Calculated properties

Formula	System	Method	Remark	298 K reaction entropy at 1 bar [J/(mol K)]	ΔZPVE from reactants to products [kJ/mol]
vapor-phase ligand metathesis of CuCl with AlH₃ giving CuH and AlH₂Cl	-	ωB97X-D3(BJ)	-	4.7	-1.5
gas-phase abstraction Ni(EtCp)2 + H → Ni(cyclo[C(CH2CH2)CHCHCHCH])(EtCp) + H2	-	ωB97X-D3(BJ)	-	-5.6	-5.6
silyl-transfer reaction CoCl₂ + SiH₄ → Co(SiH₃)Cl + HCl in the gas phase	-	ωB97X-D3(BJ)	-	18.7	-4.4
gas-phase addition pathway from CrO₂Cl₂ + HCl to CrO(OH)Cl₃	-	ωB97X-D3(BJ)	-	-133.5	12.7
gas-phase reaction MoCl5 + Si(OSiH3)3 → MoCl4 + SiCl(OSiH3)3	second reactant: a molecular model of an E′ centre, which is a threefold Si with an unpaired electron; surface modeled: silica	ωB97X-D3(BJ)	-	-12.3	2.9
gas-phase ligand exchange Co(acac)2 + BH3 → CoH(acac) + BH2OC(CH3)(CHC(CH3)(O))	acac: acetylacetonate	ωB97X-D3(BJ)	-	35.3	9.0
the gas-phase ligand exchange Ni(CH2CHCH2)Cp + AlCl3 → Ni(CH2CHCH2)Cl + AlCpCl2	-	ωB97X-D3(BJ)	-	35.3	0.2
gas-phase reaction HfI4 + cyclo[CH2SiH2CH2SiH2] → Hf(CH2SiH2CH2SiH2I)I3	second reactant: a molecular model of a carbosilane ring of two Si; surface modeled: a low-k organosilicate	ωB97X-D3(BJ)	the new group bends back onto the metal, which a surface may not allow; the bond is only partly broken in the product	-158.0	3.6
vapor-phase ligand metathesis of CoCl₂ with AlH₃ giving CoHCl and AlH₂Cl	-	ωB97X-D3(BJ)	-	19.0	0.8
Mo(N(CH₃)₂)4 + SiH₄ → Mo(N(CH₃)₂)3(SiH₃) + HN(CH₃)₂ (silylation, gas phase)	-	ωB97X-D3(BJ)	a ground state's spin is unsure	66.7	8.0
gas-phase abstraction Ir(EtCp)(chd) + H → Ir(cyclo[CH2CHCHCHCHCH])(EtCp) + H2	chd: 1,3-cyclohexadiene	ωB97X-D3(BJ)	-	33.5	-11.9
formation of SiH₃ and HCl from SiH₃Cl and a free H atom via gas-phase abstraction	-	ωB97X-D3(BJ)	-	38.5	4.5
gas-phase abstraction Rh(Me-amd)(CO)2 + OH → Rh(CH3NC(CH3)NCH2)(CO)2 + H2O	Me-amd: N,N'-dimethylacetamidinate	ωB97X-D3(BJ)	-	-7.0	1.0
protonolysis reaction MoCl₄ + CH₃CH(CH₃)OH → Mo(CH₃CH(CH₃)O)Cl₃ + HCl in the gas phase	-	ωB97X-D3(BJ)	-	-16.0	-10.6
the gas-phase ligand exchange Ir(EtCp)(chd) + AlCl3 → Ir(chd)Cl + Al(EtCp)Cl2	chd: 1,3-cyclohexadiene	ωB97X-D3(BJ)	-	29.8	-0.3
gas-phase silylation Rh(acac)3 + SiH4 → Rh(SiH3)(acac)2 + Hacac	Hacac: acetylacetone (enol), acac: acetylacetonate	ωB97X-D3(BJ)	-	70.5	7.8
reaction of MoO₂Br₂ with N₂H₄ to form MoO₂(NH₂NH)Br and HBr in the gas phase	-	ωB97X-D3(BJ)	-	-13.7	-12.5
vapor-phase oxidative addition (OA) step Ru(C₆H₆) + CH₃OH → RuH(C₆H₆)(CH₃O)	-	ωB97X-D3(BJ) (ωB97X-V for some structures)	-	-167.6	1.3
gas-phase insertion reaction of SiF₂ with AlH(CH₃)₂ giving AlH(SiF₂CH₃)(CH₃)	-	ωB97X-D3(BJ)	-	-149.4	10.1
vapor-phase oxidative addition (OA) step RhCl₃ + H₂ → RhH₂Cl₃	-	ωB97X-D3(BJ)	a ground state's spin is unsure; a species has a lower, rearranged form; the bond is only partly broken in the product	-107.2	13.5
the gas-phase protolysis Mo(CH2CHCH2)Cp(CO)2 + HCl → MoCpCl(CO)2 + CH3CHCH2	-	ωB97X-D3(BJ)	-	58.4	4.4
gas-phase reaction MoOCl4 + Si(OH)(CH3)(OSiH3)2 → MoO(OSi(CH3)(OSiH3)2)Cl3 + HCl	second reactant: a molecular model of a silanol beside a methyl; surface modeled: a low-k organosilicate	ωB97X-D3(BJ)	the new group bends back onto the metal, which a surface may not allow	-64.2	-6.2
vapor-phase ligand metathesis of MoF₅ with AlH₃ giving MoHF₄ and AlH₂F	-	ωB97X-D3(BJ)	-	10.4	6.1
the gas-phase ligand exchange NbF5 + Al(CH3)2Cl → NbClF4 + Al(CH3)2F	-	ωB97X-D3(BJ)	-	10.4	-0.2
the gas-phase oxidative addition Rh(Me-amd)(CO) + H2O → RhH(Me-amd)(OH)(CO)	Me-amd: N,N'-dimethylacetamidinate	ωB97X-D3(BJ)	-	-151.8	2.8
the gas-phase oxidative addition Ru(C6H6) + SiH2Cl2 → RuH(SiHCl2)(C6H6)	-	ωB97X-D3(BJ) (ωB97X-V for some structures)	-	-170.3	7.5
the gas-phase reaction MoO2Br2 + cyclo[CH2SiH2CH2SiH2] → MoO2(CH2SiH2CH2SiH2Br)Br	second reactant: a molecular model of a carbosilane ring of two Si; surface modeled: a low-k organosilicate	ωB97X-D3(BJ)	the new group bends back onto the metal, which a surface may not allow	-164.1	5.7
gas-phase silylation Ni(CH2CHCH2)Cp + SiH2Cl2 → Ni(SiHCl2)Cp + CH3CHCH2	-	ωB97X-D3(BJ)	a ground state's spin is unsure	24.4	3.0
TaBr₅ + SiCl₃ → TaBr₄ + SiBrCl₃ (abstraction, gas phase)	-	ωB97X-D3(BJ)	-	5.5	1.9
vapor-phase oxidative addition (OA) step Ru(CO)₄ + Si₂H₆ → Ru(SiH₃)₂(CO)₄	-	ωB97X-D3(BJ)	-	-173.2	11.0
the gas-phase ligand exchange TaF5 + AlH(CH3)2 → TaHF4 + Al(CH3)2F	-	ωB97X-D3(BJ)	-	13.4	4.1
gas-phase reaction Hf(CH3O)3Cp + cyclo[NHSiH2NHSiH2] → Hf(NHSiH2NHSiH2(cyclo[CHCHCHCHCH]))(CH3O)3	second reactant: a molecular model of a silazane ring of two Si; surface modeled: silicon nitride	ωB97X-D3(BJ)	the new group bends back onto the metal, which a surface may not allow; a structure keeps a stray imaginary mode	-170.9	3.7